Calculated properties

Ti(NH₃)Br₃(ad) → Ti(HBr)(NH₂)Br₂(ad) on TiN(100) (N/Ti-terminated)
functional: rev-vdW-DF2
remark: further bonds break past the saddle
N-H separation at the saddle point for the dissociating bond: 1.58 angstrom
length of the forming Br-H bond in the transition state: 1.57 angstrom
imaginary frequency of the transition state (magnitude, rigid slab): 160 1/cm
q_Bader(ads) at the TS: -0.30 e
ZPE correction to the forward barrier: -0.18 eV